unsupported 4-cation-layer (101) slab cleaved from ferroelectric o-HfO₂ (Pca21), polar c axis, 36 Å² surface cell with 3 H₂O adsorbed per face and 1 H⁺ moved from the P+ face to the P− face
functional: HSE06 on r2SCAN+rVV10 geometries
remark: not checked against measurements; sensitive to the arrangement of H
vacuum-level shift on going from the negatively to the positively polarised face: 1.26 eV
ionization potential change ΔI compared with the bare slab (bulk valence band top to vacuum level, both faces averaged): -0.23 eV

unsupported 5-cation-layer (111) slab cleaved from ferroelectric o-ZrO₂ (Pca21), polar axis: c, adsorbed H₂O: 3 per face, cell area: 46 Å²
functional: PBEsol on r2SCAN+rVV10 geometries
remark: not checked against measurements; sensitive to the arrangement of H
vacuum-level shift on going from the negatively to the positively polarised face: -1.57 eV

unsupported 8-cation-layer (101) slab cleaved from ferroelectric o-Hf₀.₅Zr₀.₅O₂ (Pca21), alternating hafnium and zirconium planes, polar along c, strained +3% in both in-plane directions, both faces bare
functional: PBEsol on r2SCAN+rVV10 geometries
remark: not checked against measurements; it may have no barrier to the lower form; only metastable
vacuum-level shift on going from the negatively to the positively polarised face: -0.97 eV